DFT results

With WC, we obtain for the (110) surface of tetrataenite (FeNi) (8.7 Å thick film) a calculated band gap Eg of 0.00 eV.